Computed values

## Ba2CaS3 (P-3m1)
r²SCAN50 results
calculated VBM–CBM gap: 5.47 eV

## Mo3S5TaTe3 (P3m1)
HSE06+D3(BJ) results
calculated VBM–CBM gap: 0.00 eV

## Mg2Sc6O (Fm-3m)
MS-B86bl results
calculated VBM–CBM gap: 0.00 eV

## C2F4 (P21/c)
GW (G0W0@r²SCAN) results
calculated VBM–CBM gap: 8.85 eV

## BiLuY (P4/nmm)
v2-sregTM results
calculated VBM–CBM gap: 0.00 eV

## B2Ge2H12N2 (P21/c), under 1 GPa pressure
LC-ωPBE results
calculated VBM–CBM gap: 9.94 eV

## CuMnGaS3 (P1), spins up-up-down-down
TPSSh results
calculated VBM–CBM gap: 1.35 eV

## Co2W (C2/m)
HSE results
calculated VBM–CBM gap: 0.00 eV

## BaGaPd (P21/c), cell parameters taken from CaPdGa
GAM results
calculated VBM–CBM gap: 0.00 eV

## La2PAs (P4/mmm)
r²SCAN-L results
remark: doubtful: the gap is so narrow that the bands may be crossed or inverted
calculated VBM–CBM gap: 0.04 eV

## Ba6MgZn2In3 (Immm)
GGA-PBEsol results
calculated VBM–CBM gap: 0.00 eV

## Cs2F6Fe (P-3m1), without spin polarization
GGA-PBEsol results
calculated VBM–CBM gap: 0.00 eV

## C7H9N (C2/c)
rVV10 results
calculated VBM–CBM gap: 3.44 eV

## MgCu2SnS4 (I-42m)
mBJ results
calculated VBM–CBM gap: 0.78 eV
lab value: band gap 1.6 eV

## arsenic trichloride (R-3), under 3 GPa pressure
GW (G0W0@PBEsol) results
calculated VBM–CBM gap: 5.12 eV

## AgCaGa3 (I4mm), cell parameters taken from BaAgGa3
r²SCAN results
calculated VBM–CBM gap: 0.00 eV

## Al5Co4W (P4/mmm)
r²SCAN+SOC results
calculated VBM–CBM gap: 0.00 eV

## TiCr5Ga2 (P-4m2), +3% uniaxial strain along [100]
GGA-PBEsol results
calculated VBM–CBM gap: 0.00 eV

## PbPd6Bi (Cmmm), Cmmm order
HSE results
calculated VBM–CBM gap: 0.00 eV

## Cd3MgTe4 (I-42m), (110) in-plane biaxial strain of +1.5%, no out-of-plane cell relaxation
HSE results
calculated VBM–CBM gap: 1.77 eV

## C14H8S2 (P21/c)
optB88-vdW results
calculated VBM–CBM gap: 2.71 eV

## CdO6Sr4Zn (C2/m), under 4 GPa pressure
HSE results
calculated VBM–CBM gap: 2.21 eV

## gamma-manganese sulfide (P63mc), under 0.5 GPa pressure
HSE results
remark: not the ground state; doubtful
calculated VBM–CBM gap: 1.86 eV

## Al4Pd5Y (P4/mmm), +0.75% [100] uniaxial strain
r²SCAN results
calculated VBM–CBM gap: 0.00 eV